Calculated properties

We ran DD-PBE0 on HSE06 geometries on a N_O-N_O pair in m-hafnium(IV) oxide (charge +2, spin 1, on the O site with 3 Hf at a mean 2.08 Å and the O site with 3 Hf at a mean 2.08 Å, about C1 symmetry, nucleus: O with 3 Hf at 2.06 to 2.11 Å, 2.66 Å from the atom with the most spin, mean of 2 alike) and found that its isotropic ¹⁷O hyperfine coupling a is -4.22 MHz, its axial ¹⁷O hyperfine coupling b (A∥ = a + 2b) is -2.19 MHz, its quadrupole coupling eQVzz/h of ¹⁷O is -0.87 MHz and its net spin on the atom (in its Voronoi cell) is 0.024 electrons.
When a Ga_Si-P_Si pair in α-quartz silicon(IV) oxide (charge -1, spin 1/2, about C1 symmetry, nucleus: O with 2 Si at 1.62 Å, 4.13 Å from the atom with the most spin) is calculated with r²SCAN on HSE06 geometries (remark: this charge is never the stable one; in a test radical the isotropic part was over 25% off the all-electron value), the isotropic ¹⁷O hyperfine coupling a is -6.79 MHz and the axial ¹⁷O hyperfine coupling b (A∥ = a + 2b) is -1.91 MHz.
When N_i in α-aluminum(III) oxide in #167 (charge +1, spin 1, about C1 symmetry, nucleus: O with 4 Al at 1.89 to 1.99 Å, 2.47 Å from the atom with the most spin) is calculated with PBEsol on HSE06 geometries (remark: a lower, rearranged state exists; the ground state is unsure), the isotropic ¹⁷O hyperfine coupling a is -10.0 MHz, the axial ¹⁷O hyperfine coupling b (A∥ = a + 2b) is -3.67 MHz, the quadrupole coupling eQVzz/h of ¹⁷O is 2.42 MHz and the net spin on the atom (in its Voronoi cell) is 0.044 electrons.